Ir<sub>3</sub>CoW<sub>2</sub> (R-3m), fixed Nb<sub>2</sub>CoIr<sub>3</sub> cell / r2SCAN (remark: doubtful; without LO-TO splitting) / highest zone-center phonon frequency: 351 cm⁻¹
LiAuZr (I4mm), fixed ZrAuCu cell / LDA (remark: doubtful: the average over energy may be far from the value at the Fermi level itself, and can even change the other way) / density of states within about 0.2 eV of the Fermi level: 0.535 states/eV per atom
Al3BAs4 (R3m) / PBEsol / formation energy: -0.17 eV per atom
Ta5Pt (Cmmm) / PBEsol / density of states within about 0.2 eV of the Fermi level: 0.761 states/eV per atom / shear modulus (Hill average): 79.12 GPa / Young's modulus (Hill average): 212.8 GPa / Poisson's ratio (Hill average): 0.344 / longitudinal speed of sound in a polycrystal: 4.324 km/s / transverse speed of sound in a polycrystal: 2.106 km/s